Computed values

Ir$_2$TaZr (space group P4/mmm), substitutional Co on the Ir site, sublattice concentration 1/16 by DFT (r2SCAN) → substitution energy 1.4 eV
Ba$_5$Cr$_5$O$_{14}$ (space group P$\bar{3}$m1), substitutional W on the Cr site (site 3 of 3), sublattice concentration 1/5 by hybrid DFT (HSE06) (remark: not the ground state; doubtful: it includes the strain energy of another functional's geometry) → substitution energy -0.1 eV
CHfTeZr (space group P$\bar{3}$m1), substitutional Ti on the Hf site, sublattice concentration 1/8 by DFT-PBEsol → substitution energy 0.3 eV
Au$_2$Ba$_5$O$_8$ (space group I4/mmm), substitutional Zn on the Au site, sublattice concentration 1/4 by hybrid DFT (HSE06) (remark: doubtful: it includes the strain energy of another functional's geometry) → substitution energy -0.5 eV
La$_6$NOSn$_2$ (space group Fm$\bar{3}$m), substitutional P on the N site, sublattice concentration 1/4 by PET-OMAD-S (machine-learned potential) → substitution energy 1.4 eV
AuCo$_2$Si$_4$ (space group R$\bar{3}$m), substitutional As on the Si site (10-fold site), sublattice concentration 1/16 by DFT-PBEsol → substitution energy 0.8 eV
MgMn$_2$Rh$_3$ (space group P4/mmm), substitutional Cd on the Mg site, sublattice concentration 1/4 by DFT-PBEsol → substitution energy 0.6 eV
Cl$_2$O$_6$Sr (space group Fdd2), substitutional S on the Cl site, sublattice concentration 1/8 by mBEEF (remark: doubtful: it includes the strain energy of another functional's geometry) → substitution energy -4.0 eV
Al$_3$CoRu$_2$ (space group Fmmm), substitutional Pt on the Al site (next to 2 Co and 6 Ru), sublattice concentration 1/12 by DFT (LDA) (remark: doubtful: it includes the strain energy of another functional's geometry) → substitution energy 1.6 eV
GeSSb$_4$Te$_6$ (space group P$\bar{3}$m1), substitutional Hg on the Sb site (next to 6 Te), sublattice concentration 1/16 by rVV10 → substitution energy 0.6 eV
SnTiZr (space group P4/nmm), substitutional Ta on the Zr site, sublattice concentration 1/8 by PET-MAD-S 1.6 (machine-learned potential) → substitution energy 1.7 eV
AlAsGa$_2$N$_2$ (space group Imm2), substitutional In on the Al site, sublattice concentration 1/5 by PET-MAD-S 1.6 (machine-learned potential) → substitution energy 1.8 eV